DFT results

At the r2SCAN meta-GGA level, TbRhBi (P-62m) shows a B0 of 106 GPa.
At the r2SCAN meta-GGA level, cubic Ni7Sc4Si6 (Im-3m, no. 229) shows a B0 of 145 GPa.
At the r2SCAN meta-GGA level, orthorhombic Au4K5O8F (Pmmm, no. 47) shows a B0 of 57 GPa.
At the r2SCAN meta-GGA level, rhombohedral CoO(OH) (cobalt(III) oxyhydroxide) (R3m, no. 160) shows a B0 of 151 GPa.